Simulation summary

transition-state theory on optB88-vdW//r2SCAN+rVV10 gives H2O adsorbed on a full inhibitor layer of CF3COOH (bound by CF3COOH → C2OF3* + O* + ½ H2; 3.4 per nm²) on bare W(110) (1.48 nm² cell, gas at 10 Pa) (remark: r2SCAN+rVV10 missed its lab check on layers' densities and losses) a log₁₀ of the equilibrium fractional surface coverage of the undissociated molecule at 250 °C, reactions excluded of -4.5.
transition-state theory on r2SCAN+rVV10 gives tetrakis(dimethylamido)hafnium adsorbed on a full inhibitor layer of 1,2-ethanedithiol (bound by ethanedithiol + NH2* → C2H5S2* + NH3; 3.4 per nm²), less one molecule per cell, on a-Si3N4 with 4.3 NH2/nm² and 4.3 NH/nm² (1.16 nm² cell, gas at 10 Pa) (remark: not checked against measurements; one patch of a glass that a learned potential made; the reference layer relaxed to a lower form; the slab has a lower form; with estimated vibrations) a log₁₀ of the equilibrium fractional surface coverage of the undissociated molecule at 250 °C, reactions excluded of -7.7.
transition-state theory on rev-vdW-DF2//r2SCAN+rVV10 gives bis(cyclopentadienyl)dimethylhafnium adsorbed on a full inhibitor layer of acetylacetone (enol) (bound by Hacac → C5H7O2* + ½ H2; 2.5 per nm²) on bare Ru(0001) (1.57 nm² cell, gas at 10 Pa) (remark: not checked against measurements; with estimated vibrations) a log₁₀ of the equilibrium fractional surface coverage of the undissociated molecule at 250 °C, reactions excluded of -7.0.
transition-state theory on ωB97M-V//r2SCAN+rVV10 predicts that H2 adsorbed on amorphous HfO2 surface of 6.7 OH/nm² carrying the O-WF5* product of the WF6 step O-H* + WF6 → O-WF5* + HF (1.19 nm² cell, gas at 10 Pa) (remark: not checked against measurements; one patch of a glass that a learned potential made; the precursor's own reaction is doubtful) has a log₁₀ of the equilibrium fractional surface coverage of the undissociated molecule at 250 °C, reactions excluded of -7.7.
transition-state theory on optB88-vdW//r2SCAN+rVV10 predicts that triisobutylaluminium adsorbed on a full inhibitor layer of aniline (bound by aniline → C6H6N* + ½ H2; 5.4 per nm²), less one molecule per cell, on bare copper(111) (1.48 nm² cell, gas at 10 Pa) (remark: not checked against measurements; with estimated vibrations) has a log₁₀ of the equilibrium fractional surface coverage of the undissociated molecule at 250 °C, reactions excluded of -7.1.
transition-state theory on r2SCAN+rVV10 predicts that MoO2Cl2 adsorbed on a full inhibitor layer of benzenethiol (bound by PhSH → C6H5S* + ½ H2; 2.0 per nm²), less one molecule per cell, on bare molybdenum(110) (1.54 nm² cell, gas at 10 Pa) (remark: not checked against measurements; with estimated vibrations) has a log₁₀ of the equilibrium fractional surface coverage of the undissociated molecule at 400 °C, reactions excluded of 0.0.
transition-state theory on rev-vdW-DF2//r2SCAN+rVV10 predicts that (cyclopentadienyl)tris(dimethylamido)hafnium adsorbed on hydroxylated wurtzite ZnO(0001) (5.6 bridging OH/nm²) (1.08 nm² cell, gas at 10 Pa) (remark: not checked against measurements; a lower, reacted state exists; includes a rearrangement of the surface; the adsorbed molecule has a nearly broken bond; the polar slab has an unscreened field) has a log₁₀ of the equilibrium fractional surface coverage of the undissociated molecule at 250 °C, reactions excluded of -2.0.
transition-state theory on rev-vdW-DF2//r2SCAN+rVV10 predicts that H2 adsorbed on amorphous MoO3 with 4.1 OH per nm² (a model of molybdenum's native oxide), carrying the product of O-H* + Ru(EtCp)(dmpd) → O-Ru(EtCp)* + Hdmpd (1.46 nm² cell, gas at 10 Pa) (remark: not checked against measurements; one patch of a glass that a learned potential made; the precursor's own reaction is doubtful) has a log₁₀ of the equilibrium fractional surface coverage of the undissociated molecule at 250 °C, reactions excluded of -7.2.